Within r²SCAN, LaPd₂In [Pmma] is found to have a resistivity times mean free path along worst axis of 22.3 ×10⁻¹⁶ Ω m².
ScPd₄Cu [C2/m] was studied in r²SCAN, where its resistivity times mean free path along worst axis equals 24.6 ×10⁻¹⁶ Ω m².
Within r²SCAN, CoRh₃ [P6₃/mmc] is found to have a resistivity times mean free path along worst axis of 9.17 ×10⁻¹⁶ Ω m² and a spin polarisation of current of 2 %.
MnPd₉Te₂ [P4/mmm] was studied in r²SCAN, where its resistivity times mean free path along worst axis equals 40.7 ×10⁻¹⁶ Ω m² and its spin polarisation of current equals -3 %.
Y₂CoSn₃ [Cm] was studied in r²SCAN, where its resistivity times mean free path along worst axis equals 45.4 ×10⁻¹⁶ Ω m².
Within r²SCAN, La₅Ga₂Bi [I4/mcm] is found to have a resistivity times mean free path along worst axis of 47.8 ×10⁻¹⁶ Ω m² and a spin polarisation of current of 11 %.
SrBiSb₂ [P4/mmm] was studied in r²SCAN+rVV10, where its resistivity times mean free path along worst axis equals 13.0 ×10⁻¹⁶ Ω m².
Ti2Sb [I4/mmm] was studied in r²SCAN, where its resistivity times mean free path along worst axis equals 43.0 ×10⁻¹⁶ Ω m².
Within r²SCAN, Ni₄ZnSb [C2/m] is found to have a resistivity times mean free path along worst axis of 11.4 ×10⁻¹⁶ Ω m².
Within r²SCAN, Mn6NiRh5 [Immm] is found to have a resistivity times mean free path along worst axis of 13.5 ×10⁻¹⁶ Ω m² and a spin polarisation of current of 22 %.
Sc₃Ni₂Ir [P3̄m1] was studied in r²SCAN, where its resistivity times mean free path along worst axis equals 12.5 ×10⁻¹⁶ Ω m² and its spin polarisation of current equals -5 %.
AuCd-type MoPt was studied in r²SCAN, where its resistivity times mean free path along worst axis equals 18.3 ×10⁻¹⁶ Ω m².